BEEF-vdW predicts that CaMg6Zn6 (P6/mmm, No. 191) has a density of states N(E) averaged over approximately EF ± 0.4 eV of 0.336 states/eV per atom.
HSE06 gives lead on a lattice site (Pb_Ag) in hcp elemental silver (site fraction 1/36) a density of states N(E) averaged over approximately EF ± 0.4 eV of 0.222 states/eV per atom.
r2SCAN gives a tin dopant on a silicon site (Sn_Si) in davemaoite (monocalcium silicate) (Pm-3m, No. 221) (site fraction 1/8) a unit-cell parameter a of 3.632 angstrom, an average distance from the dopant site to its 6 nearest neighbors of 1.955 angstrom and a relative change in volume per atom of 5.237 %.
In experiments on bulk YB4 (tetragonal, P4/mbm), the band gap is 0 eV (a metal, no gap). HSE12s gives the yttrium tetraboride (1 0 1) surface (P4/mbm, No. 127) (5.2 Å thick layer) a calculated band gap Eg of 0.00 eV.
r2SCAN predicts that CaLa3Fe4O12 (Pm) has a density of states N(E) averaged over approximately EF ± 0.4 eV of 0.225 states/eV per atom, a spin polarisation near the Fermi level of 0.73 % and a maximum site-projected spin moment of 3.829 μB.
LDA+U gives the copper(II) tantalate (1 0 0) surface (P-1, No. 2) (3.6 Å thick layer) (remark: not the ground state) a maximum site-projected spin moment of 0.644 μB.
PBEsol gives a zirconium dopant on an actinium site (Zr_Ac) in AcIrH6 (R-3m, No. 166) (site fraction 1/4) a unit-cell parameter a of 4.621 angstrom, a cell parameter along the c axis of 11.81 angstrom, an average distance from the dopant site to its 12 nearest neighbors of 2.351 angstrom and a relative change in volume per atom of -6.565 %.
SevenNet-l3i5 (machine-learned potential) gives Y3Pd2Mg (P4/mmm, No. 123) a K0 of 61 GPa.